Calculated properties

[dielectric-dependent range-separated hybrid r2SCAN] an adatom of Ti on free-standing monolayer SnSe (puckered) (remark: a further charge may be stable): most positive stable charge state = 2 e, most negative stable charge state = -2 e
[DD-RSH-CAM] ordered Hf0.5Zr0.5O2 (space group Cmmm), K_Zr: nearest-neighbour K–O distance, charge state +1 = 2.30 Å, displacement of K from the lattice site in charge state +1 = 0.54 Å, nearest-neighbour K–O distance, charge state 0 = 2.31 Å, displacement of K from the lattice site in charge state 0 = 0.43 Å, nearest-neighbour K–O distance, charge state -2 = 2.34 Å, displacement of K from the lattice site in charge state -2 = 0.21 Å
[PBEsol] Pd_6/O-TiN(111) (full O layer on the next N sites), putative global minimum, unreacted with the surface (remark: the same calculation in r2SCAN+rVV10 missed its lab check; an idealized termination): cluster binding energy per atom vs. separated adatoms on the surface (positive = bound) = 0.91 eV, detachment energy of one atom to an isolated adatom = 1.50 eV, ΔE per atom relative to bulk metal = 1.77 eV, per-atom atomization energy of the supported cluster, to free atoms and the bare surface = 2.68 eV, fragmentation energy into adsorbed clusters of 4 and 2 atoms = 2.33 eV, fragmentation energy into adsorbed clusters of 3 and 3 atoms = 3.39 eV
[PBEsol on HSE06 geometries] 4H-SiC, V_Si-S_C complex, 4H polytype, charge 0, spin 1, on the hexagonal site of C and the hexagonal site of Si, about Cs symmetry, nucleus: Si with 4 C at 1.83 to 1.90 Å, 1.83 Å from the atom with the most spin, mean of 2 alike: spin density integrated over the atom's Voronoi cell = 0.006 electrons
[PBEsol] bare Mo(110) surface, band of the symmetric Mo-F stretch of F bonded to three Mo (2 modes per cell) at the reacting site before the step WF4* → WF3* + F* (earlier: WF6 dissociates at its bond to F, then the fragment gives F to the face), computational cell 1.1 nm² in area (remark: such values missed their lab check in r2SCAN+rVV10): intensity-weighted ⟨ν̃_harm⟩ = 410 cm-1
[r2SCAN+rVV10] otherwise clean (001) surface of InAs in the β2(2×4) structure, reaction AsH2C(CH3)3(g) + Cl* → AsHC(CH3)3* + HCl(g) (exchange with a surface group; the molecule's H atom bonds to the surface group's Cl atom, and the rest of the molecule stays on the surface) at a surface In atom at the trench's edge, H on an adjacent As, 2.96 nm² surface cell (remark: the saddle may be that of another motion): zero-point correction to Ea from the adsorbed state = -0.05 eV, zero-point vibrational energy (ZPVE) correction to the TS energy, relative to the separated reactants = -0.04 eV
[CCSD(T)//ωB97X-D3(BJ)] gas-phase dissociative ionization e⁻ + SiPhCl3 → SiCl3⁺ + Ph + 2 e⁻ (remark: not checked against measurements): thermodynamic threshold (T = 0 K) = 12.28 eV
[TASK] extra hydrogen atom in an interstitial position near the boundary between HfO2/SiO2 and the (001) face of Si0.75Ge0.25 strained to match silicon, 0.6 Å into the Si0.75Ge0.25 from interface 1, the upper (001) face of Si0.75Ge0.25 against SiO2, bonded to 2 Si at charge +1, bonded to 1 Si at charge -1 (remark: one site in one model; a metastable level in HSE06; its rebonding leaves an atom further out short of a bond; the same calculation in HSE06 missed its lab check): Et − Ev (0/-1), Si0.75Ge0.25 = 0.11 eV
[HSE06] substitutional Zn on an Al site near the amorphous Al2O3/amorphous InGa3Zn2O8 interface, d = 0.2 Å from interface 2 into a-Al2O3, local coordination 4 × O (remark: one site in one model): integrated spin density in charge state +1 = 0.00 Bohr magnetons, d_min of the Zn atom (bond to O, q = +1) = 1.859 Å, IAO-based partial atomic charge on Zn at total charge +1 = 1.51 e
[CCSD(T)//ωB97X-D3(BJ)] the gas-phase dissociative electron attachment e⁻ + AlMe2(NHtBu) → AlMe(NHtBu)⁻ + CH3 (remark: not checked against measurements): thermodynamic threshold (T = 0 K) = 2.49 eV
[r2SCAN with half a core hole] amorphous gallium-zinc oxide (2:1 Ga:Zn), O atom (of a hydroxyl; neighbours Ga at 1.89 Å (which has 4 O), Ga at 2.14 Å (5 O); H at 0.979 Å; 0.98 Å from the defect) at interstitial H (charge +1; as a hydroxyl; nearest metals Ga at 2.3 Å, Ga at 2.6 Å, Ga at 2.7 Å, Ga at 3.1 Å and Ga at 3.3 Å), convolved with a 1 eV broadening function, energies calibrated on the observed peak of ZnO (remark: not checked against measurements; a learned potential made the glass; includes a lasting rearrangement of the glass): σ_peak (O K-edge absorption, 1st of 2 peaks) = 1.09 Mb, O K-edge absorption cross section at the 2nd of 2 peaks = 1.34 Mb
[harmonic transition-state theory on rev-vdW-DF2] elementary step *TiBr4 → *TiBr3 + *Br on Si-terminated C54-TiSi2(111) in the presence of 3.7 preadsorbed N(CH3)2 per nm², slab area 1.36 × 10⁻¹⁴ cm² per cell (remark: this method missed its lab check on clean surfaces' barriers; an adsorbed state may be short-lived; the surface itself rearranges; the layer rearranges into a higher form than its reference, and a lower one may exist; the barrier may be far too high, as the top wasn't joined to the reactant; no saddle, as the path falls straight to the products; may be too fast, as any rise to the separated fragments isn't counted): decadic logarithm of the forward rate coefficient in s⁻¹ at 200 °C = -1.6, decadic logarithm of the forward rate coefficient in s⁻¹ at 300 °C = 0.7, decadic logarithm of the forward rate coefficient in s⁻¹ at 400 °C = 2.3
[r2SCAN] amorphous indium-zinc oxide (1:3 In:Zn), O atom (bonded to 1 In and 3 Zn; 3.12 Å from the defect) at an O vacancy with one H 3.2 Å away (charge -1; as H on metal; the missing O was bonded to 4 Zn; the metals nearest to the vacant site are Zn at 1.5 Å, Zn at 1.6 Å, Zn at 2.0 Å, Zn at 2.7 Å and Zn at 3.2 Å) (remark: not checked against measurements; a learned potential made the glass; it may ionize in a larger cell; metals trap two of the electrons, and in HSE06 such forms are almost never as stable as charge +1; without the cell's charged background, about 0.2 eV higher per unit of positive charge; with the core hole its sign may differ): initial-state oxygen 1s core-electron binding energy minus its mean value in the film without defects = 0.15 eV, initial-state chemical shift of the O 1s XPS binding energy from the same atom's defect-free value = -0.02 eV
[r2SCAN] amorphous gallium-zinc oxide (5:1 Ga:Zn), O atom (bonded to 1 Ga and 3 Zn; 3.79 Å from the defect) at an O vacancy with one H 3.9 Å away (charge -1; as H on metal; the missing O was bonded to 2 Ga and 2 Zn; the metals nearest to the vacant site are Ga at 1.4 Å, Ga at 1.7 Å, Ga at 2.1 Å, Ga at 3.0 Å and Ga at 3.6 Å) (remark: such values missed their lab check; a learned potential made the glass; metals trap two of the electrons): ¹⁷O NMR quadrupolar coupling parameter C_Q = -2.81 MHz, asymmetry parameter of the nuclear quadrupole interaction = 0.41
[LAK on r2SCAN geometries] F-43m InAs host with hafnium incorporated at 3.12% of the indium lattice positions (5.6×10²⁰ cm⁻³), periodic dopant array, charge state q = 0, cell fixed to the undoped r2SCAN+rVV10 lattice, no SOC (remark: not checked against measurements; dopant states pin the Fermi level, so the carrier count is an estimate): band-center energy of the second-lowest Hf d level in the majority-spin conduction band, referenced to the VBM = 2.36 eV, lower edge of the second-lowest majority-spin Hf d resonance in the conduction band relative to the valence band maximum = 2.28 eV, top of the next-to-lowest majority-spin-channel Hf d band inside the conduction band, referenced to the VBM = 2.54 eV, electron occupancy of the next-to-lowest majority-spin Hf d level lying in the conduction band = 0.0 %, percentage of the second-lowest majority-spin Hf d level in the conduction band residing on the Hf atom = 31 %
[rev-vdW-DF2] bare (0001) facet of β-phase Si3N4, band of the N-C stretch of CH2 bonded to C and N (the 4th highest in wavenumber of 4 such; one mode per cell) at the reacting site after the step Hf(NEtMe)4 → Hf(NEtMe)3* + NEtMe*, computational cell 1.5 nm² in area (remark: not checked against measurements; the product may have lower forms): IR intensity per cell with the field normal to the surface = 2.8 km/mol
[r2SCAN ΔSCF on HSE06 geometries] Al2O3/GaN(0001) interface, O atom (bonded to 2 Al at 1.94 to 1.96 Å and 2 Ga at 2.01 to 2.07 Å; 4.4 Å from the defect's centre; 0.8 Å into the amorphous Al2O3 from the interface at the Ga face (0001) of GaN) at an N vacancy with added 2 F (charge +1; 1.1 Å into the GaN from the interface at the Ga face (0001) of GaN) in a stack (remark: atoms' shifts narrowly missed their lab check; one small model of the interface; the glass has partly ordered; includes a wider rearrangement of the stack): O 1s XPS peak shift toward higher binding energy from the average position inside the amorphous Al2O3 before the defect is introduced = -0.53 eV
[PBEsol ΔSCF on r2SCAN+rVV10 geometries] hydroxylated anatase TiO2 (001) facet with 4.7 singly coordinated OH groups per nm², surface O atom (bonded to H and Ti, and to B of the adsorbate; donating an H bond to O; 0.1 Å below the adsorbate-free surface's top heavy atom) beside intact adsorbed BF3, coverage = 0.78/nm2 (remark: its lab check passed, but had no case like this; the real surface's full reconstruction is left out): O 1s BE (vs. E_vac of the adsorbate-free surface, one-point calibration to experiment) = 537.39 eV, binding energy offset of the oxygen 1s photoemission peak from the substrate's own peak = 1.71 eV
[HSE06 at r2SCAN's lattice] cuprite Cu2O, H_i-N_O complex, charge 0, Cs symmetry, local vibrational mode: the highest of 5, mainly a stretch of N-H (remark: the structure may be metastable in r2SCAN): harmonic frequency ω = 3109 cm-1
[ωB97M-V/C-PCM//B3LYP-D4] the aqueous cleavage of the Si-Br bond of Si(SiH3)3-Br (a cluster model of silicon after a halogen's etch) by OH⁻, no further explicit waters, etchant at 1 mol/L, direct path with no adduct (remark: this method missed its lab check; rough, as its top isn't a saddle; with so few waters the barrier may be far off): overall free-energy barrier ΔG‡ (25 °C, largest climb from the reactants or any earlier minimum) = 21.5 kJ mol⁻¹, log10 of the per-bond transition state theory rate in s⁻¹ at 25 °C in 1 M etchant = 9.0
[binary-encounter-Bethe (BEB) theory on G0W0 levels//ωB97X-D3(BJ)] gaseous Ru(allyl)2(CO)2, name: bis(allyl)dicarbonylruthenium (remark: not checked against measurements): total electron ionization cross section at 10 eV = 0.795 Å², total electron ionization cross section at 12 eV = 2.29 Å², total electron ionization cross section at 15 eV = 5.05 Å², total electron ionization cross section at 20 eV = 11.0 Å², total electron ionization cross section at 30 eV = 20.0 Å², total electron ionization cross section at 50 eV = 27.2 Å²
[rev-vdW-DF2//r2SCAN+rVV10] pristine NiAl(110) surface, etch step CHF3(g) → CHF (on 1 Ni) + 2 F (each on 1 Al) (CHF3 breaking its C-F bond), periodic surface cell, 0.92 nm² in area (remark: not checked against measurements; its electronic state is in doubt): activation barrier relative to the adsorbed state = 1.02 eV, apparent activation barrier relative to the separated reactants = 0.86 eV, reverse reaction barrier = 2.21 eV, effective barrier, defined as the largest rise from any state to a later state = 1.02 eV
[HSE06 ΔSCF on r2SCAN+rVV10 geometries] (2×1)-reconstructed Ge(100) surface with one Ge–OH and one Ge–H per dimer, all Ge–OH on the same side of the row, Mo atom (bonded to 2 O and 2 Cl, and to O of the surface) of intact adsorbed MoO2Cl2, coverage = 0.78/nm2 (remark: not checked against measurements; less sure, as electrons probably drifted into a level that the hole pulls down; less sure for a transition metal in a compound): Mo 3d5/2 binding energy shift with respect to Mo bound to 2 O and 2 Cl atoms in gaseous MoO2Cl2 = -3.29 eV
[PBEsol] Ru (space group P6_3/mmc), In randomly substituted for Ru, concentration of 12.0 per 100 host sites: Fermi-level DOS per atom = 0.90 states/(eV atom)
[rev-vdW-DF2] a 2-atom Re cluster on bare AlN(10-10), lowest form found, unreacted with the surface (remark: the same calculation in r2SCAN+rVV10 missed its lab check): cluster binding energy per atom vs. separated adatoms on the surface (positive = bound) = 1.78 eV, detachment energy of one atom to an isolated adatom = 3.57 eV, ΔE per atom relative to bulk metal = 3.41 eV, per-atom atomization energy of the supported cluster, to free atoms and the bare surface = 4.68 eV
[binary-encounter-Bethe (BEB) theory on G0W0 levels//ωB97X-D3(BJ)] gaseous C2F3, name: trifluorovinyl radical (remark: not checked against measurements): incident electron energy at maximum ionization cross section = 108 eV
[RPBE//r2SCAN+rVV10] RuAl(110) at a terrace F density of 1.0 per nm², etch step *Ru + *F → RuF(g) (the Ru is an adatom, and takes F from the terrace), periodic surface cell, 1.00 nm² in area (remark: not checked against measurements; its electronic state is in doubt; r2SCAN+rVV10's magnetism here may be an artefact): reaction energy excluding product desorption = -0.54 eV
[HISS + one-dimensional multiphonon theory with HSE06 coupling] sinoite (Si2N2O), Ge_Si, total magnetization (μB): 0 for q = 0, 1 for q = -1 (remark: one charge is never the lowest (negative U); from an extrapolated curve; such values missed their lab check badly, and real capture can be far faster): electron capture cross-section σn at 300 K via direct multiphonon emission, defect charge q = 0 before capture = 9.2e-19 cm²
[harmonic transition-state theory on r2SCAN+rVV10//rev-vdW-DF2] elementary step SiH3N(CH3)2(ads) → SiH2N(CH3)2(ads) + H(ads) on N(CH3)2-precovered (3.8 nm⁻²) δ-Ni2Si(100) with Ni termination, indexed in the b < a < c setting, slab area 1.05 × 10⁻¹⁴ cm² per cell (remark: the same calculation in rev-vdW-DF2 missed its lab check on clean surfaces' barriers; the surface itself rearranges; the layer rearranges into a higher form than its reference, and a lower one may exist; may be too fast, as any rise to the separated fragments isn't counted): decadic logarithm of the forward rate coefficient in s⁻¹ at 200 °C = 11.9, decadic logarithm of the forward rate coefficient in s⁻¹ at 300 °C = 12.2, decadic logarithm of the forward rate coefficient in s⁻¹ at 400 °C = 12.3, base-10 logarithm of the reaction probability per incident gas molecule at 300 °C, if not blocked by the layer = 0.0
[RPBE] single Ru adatom on Cr-substituted Cu(111) (Cr in 1/4 of the top layer) (remark: not checked against measurements; the program warned about an electronic state; functionals disagree on its spin; the added element's arrangement is assumed): adatom migration barrier for hopping in the most favourable direction = 0.628 eV, energy barrier for the exchange mechanism with a surface atom = 1.096 eV
[rev-vdW-DF2] bare α-Al2O3(0001) slab, band of the Hf-Cl stretch of Cl bonded to Hf (mixed with the motion of the slab's own bonds; 2 modes per cell) at the reacting site after the step HfCl4 → HfCl3* + Cl*, computational cell 1.4 nm² in area (remark: not checked against measurements; other bonds also changed, which the equation doesn't show; the product may have lower forms; less sure, as it couples to atoms that were held): IR intensity per cell with the field normal to the surface = 13 km/mol
[r2SCAN] amorphous In-Zn oxide (In:Zn = 1:5), Zn atom (bonded to 4 O; 2.58 Å from the defect) at interstitial H (charge +1; as a hydroxyl; nearest metals Zn at 2.4 Å, Zn at 2.4 Å, Zn at 2.5 Å, Zn at 2.6 Å and Zn at 2.7 Å) (remark: not checked against measurements; a learned potential made the glass; includes a lasting rearrangement of the glass; without the cell's charged background, about 0.2 eV higher per unit of positive charge; with the core hole its sign may differ): initial-state zinc 1s core-electron binding energy minus its mean value in the film without defects = -0.02 eV, initial-state chemical shift of the Zn 1s XPS binding energy from the same atom's defect-free value = 0.01 eV